orthorhombic BaPbBiSb in Pmmm, orthorhombic by r2SCAN+rVV10 => solar absorptance of a flat surface 26 %, −ε1/ε2 at 633 nm 0.93, power reflection coefficient at 633 nm 73 %, T_vis (daylight, 10 nm thick film) 26 %, polarization-dependent reflectance difference (633 nm) 5 points
rhombohedral SrMg6Si4 in R-3c, rhombohedral by r²SCAN => solar absorptance of a flat surface 41 %, −ε1/ε2 at 350 nm 0.65, power reflection coefficient at 350 nm 64 %, T_vis (daylight, 10 nm thick film) 20 %, polarization-dependent reflectance difference (350 nm) 6 points, principal plasma energy ratio ħω_p,mid/ħω_p,max 1
BaSn in Pm-3m by r2SCAN+rVV10 => solar absorptance of a flat surface 37 %, −ε1/ε2 at 800 nm 0.52
cubic Ti2NbRe in Fm-3m, cubic by r²SCAN => solar absorptance of a flat surface 34 %, −ε1/ε2 at 633 nm 0.00, power reflection coefficient at 633 nm 47 %, T_vis (daylight, 10 nm thick film) 27 %, polarization-dependent reflectance difference (633 nm) 1 points, mean interband contribution to Im ε between 800 and 2500 nm 39.7
cubic SrMg2 in Fd-3m, cubic by r²SCAN => solar absorptance of a flat surface 23 %, −ε1/ε2 at 633 nm 2.15, power reflection coefficient at 633 nm 81 %, T_vis (daylight, 10 nm thick film) 53 %, polarization-dependent reflectance difference (633 nm) 0 points
orthorhombic YBiTe6 in Amm2, orthorhombic by r2SCAN+rVV10 => solar absorptance of a flat surface 39 %, −ε1/ε2 at 1550 nm 2.09, power reflection coefficient at 1550 nm 73 %, polarization-dependent reflectance difference (1550 nm) 58 points
tetragonal CaTl2Pb in P4/mmm, tetragonal by r²SCAN => solar absorptance of a flat surface 18 %, −ε1/ε2 at 633 nm 1.42, power reflection coefficient at 633 nm 79 %, T_vis (daylight, 10 nm thick film) 27 %, polarization-dependent reflectance difference (633 nm) 6 points
orthorhombic MgPd2Sn in Cmcm, orthorhombic by r²SCAN => solar absorptance of a flat surface 35 %, −ε1/ε2 at 633 nm 0.43, power reflection coefficient at 633 nm 60 %, T_vis (daylight, 10 nm thick film) 30 %, polarization-dependent reflectance difference (633 nm) 9 points, principal plasma energy ratio ħω_p,mid/ħω_p,max 0.99
tetragonal SrNi2As2 in I4/mmm, tetragonal by r²SCAN => solar absorptance of a flat surface 43 %, T_vis (daylight, 200 nm thick film) 0.0 %
tetragonal SrAu4Zn2 in I4/mmm, tetragonal by r2SCAN+rVV10 => solar absorptance of a flat surface 33 %, −ε1/ε2 at 633 nm 0.45, power reflection coefficient at 633 nm 68 %, T_vis (daylight, 10 nm thick film) 21 %, polarization-dependent reflectance difference (633 nm) 5 points
YPt2 in Fd-3m by r2SCAN+rVV10 => solar absorptance of a flat surface 40 %, −ε1/ε2 at 633 nm 0.00, power reflection coefficient at 633 nm 58 %, T_vis (daylight, 10 nm thick film) 12 %, polarization-dependent reflectance difference (633 nm) 0 points, mean interband contribution to Im ε between 800 and 2500 nm 39.9
BaPt in P63/mmc by r2SCAN+rVV10 => solar absorptance of a flat surface 59 %, −ε1/ε2 at 1064 nm 0.37, power reflection coefficient at 1064 nm 47 %, T_vis (daylight, 10 nm thick film) 53 %, polarization-dependent reflectance difference (1064 nm) 53 points, principal plasma energy ratio ħω_p,mid/ħω_p,max 0.83
tetragonal ScNiC in P42/mmc, tetragonal by r2SCAN+rVV10 => solar absorptance of a flat surface 50 %, −ε1/ε2 at 633 nm 0.00, power reflection coefficient at 633 nm 50 %
orthorhombic V3CAs in Cmcm, orthorhombic by r²SCAN => solar absorptance of a flat surface 41 %, −ε1/ε2 at 633 nm 0.12, power reflection coefficient at 633 nm 59 %, T_vis (daylight, 10 nm thick film) 22 %, polarization-dependent reflectance difference (633 nm) 4 points, principal plasma energy ratio ħω_p,mid/ħω_p,max 0.97
tetragonal CaPb in P4/mmm, tetragonal by r²SCAN => solar absorptance of a flat surface 33 %, −ε1/ε2 at 633 nm 0.85, power reflection coefficient at 633 nm 73 %, T_vis (daylight, 10 nm thick film) 51 %, polarization-dependent reflectance difference (633 nm) 43 points
orthorhombic YCu5Al7 in Imm2, orthorhombic by r²SCAN => solar absorptance of a flat surface 36 %, −ε1/ε2 at 555 nm 0.13, power reflection coefficient at 555 nm 62 %, T_vis (daylight, 10 nm thick film) 14 %, polarization-dependent reflectance difference (555 nm) 2 points, principal plasma energy ratio ħω_p,mid/ħω_p,max 0.84
BaAcGaSi3 in P3m1 by r²SCAN => solar absorptance of a flat surface 45 %, −ε1/ε2 at 555 nm 0.14, power reflection coefficient at 555 nm 45 %, T_vis (daylight, 10 nm thick film) 38 %, polarization-dependent reflectance difference (555 nm) 15 points, principal plasma energy ratio ħω_p,mid/ħω_p,max 1
tetragonal Nb3Si2 in P4/mbm, tetragonal by r²SCAN => solar absorptance of a flat surface 43 %, −ε1/ε2 at 633 nm 0.00, power reflection coefficient at 633 nm 55 %, polarization-dependent reflectance difference (633 nm) 0 points, principal plasma energy ratio ħω_p,mid/ħω_p,max 1
tetragonal NaCa4Pb13Sb2 in P4/m, tetragonal by r²SCAN => solar absorptance of a flat surface 20 %, −ε1/ε2 at 532 nm 1.63, power reflection coefficient at 532 nm 80 %, T_vis (daylight, 10 nm thick film) 22 %, polarization-dependent reflectance difference (532 nm) 2 points, principal plasma energy ratio ħω_p,mid/ħω_p,max 1
PdCu4Al2 in R-3m by r²SCAN => solar absorptance of a flat surface 22 %, −ε1/ε2 at 800 nm 7.11, power reflection coefficient at 800 nm 95 %, T_vis (daylight, 10 nm thick film) 65 %, polarization-dependent reflectance difference (800 nm) 2 points, principal plasma energy ratio ħω_p,mid/ħω_p,max 1
ZrSi2 in Cmcm by r2SCAN+rVV10 => solar absorptance of a flat surface 46 %, −ε1/ε2 at 633 nm 0.00, power reflection coefficient at 633 nm 53 %
orthorhombic Pd2Ga in Pnma, orthorhombic by r²SCAN => solar absorptance of a flat surface 37 %, −ε1/ε2 at 633 nm 0.44, power reflection coefficient at 633 nm 63 %, T_vis (daylight, 10 nm thick film) 27 %, polarization-dependent reflectance difference (633 nm) 5 points, mean interband contribution to Im ε between 800 and 2500 nm 35.7
tetragonal SrPd2P2 in I4/mmm, tetragonal by r²SCAN => solar absorptance of a flat surface 51 %, −ε1/ε2 at 532 nm 0.02, power reflection coefficient at 532 nm 38 %, T_vis (daylight, 10 nm thick film) 41 %, polarization-dependent reflectance difference (532 nm) 35 points, principal plasma energy ratio ħω_p,mid/ħω_p,max 0.74
tetragonal Li2CuSn2 in I41/amd, tetragonal by r²SCAN => solar absorptance of a flat surface 43 %, −ε1/ε2 at 300 nm 0.46, power reflection coefficient at 300 nm 59 %, T_vis (daylight, 10 nm thick film) 43 %